Simulation summary

tin occupying Ge or Si lattice sites at the interface of germanium on (110)-oriented silicon, 1.59×10¹⁴ per cm²
functional: HSE06 hybrid DFT
solute segregation energy ΔE_seg referenced to a bulk-like site in Si: 0.00 eV
solute segregation energy ΔE_seg referenced to a bulk-like site in Ge: -0.03 eV
transfer energy from bulk Si to bulk Ge: 0.03 eV
change in the band-edge discontinuities (Ge side minus Si side): -0.01 eV

(101)-oriented NiSi contact on (111)-oriented silicon, with phosphorus substituted for silicon at the interface, 1.95×10¹⁴ per cm²
functional: HSE06 hybrid DFT
remark: an idealized interface; the same calculation in r2SCAN failed its lab check
solute segregation energy ΔE_seg referenced to a bulk-like site in Si: -1.39 eV
dopant energy at the interface relative to that in bulk NiSi: -1.11 eV
impurity energy in bulk NiSi relative to bulk silicon: -0.27 eV
dopant-induced shift of the electron Schottky barrier: 0.06 eV

Al in place of Ga or In at the interface of In0.25Ga0.75N on GaN(0001), 2.85×10¹⁴ per cm²
functional: HSE06 hybrid DFT
dopant energy at the interface relative to that in bulk GaN: -0.07 eV
dopant energy at the interface relative to that in bulk In₀.₂₅Ga₀.₇₅N: 0.01 eV
dopant energy in bulk In₀.₂₅Ga₀.₇₅N relative to bulk GaN: -0.08 eV
shift of the VBO and CBO (In₀.₂₅Ga₀.₇₅N − GaN): 0.04 eV

La_Co substitutional defect at the interface between CoSi₂(001) and Si₀.₅Ge₀.₅(001), 1.62×10¹⁴ per cm²
functional: r2SCAN meta-GGA
remark: another sort of site lies lower; the contact is strongly strained; a lone dopant may differ; an idealized interface; this method failed its lab check
dopant energy at the interface relative to that in bulk CoSi₂: -2.98 eV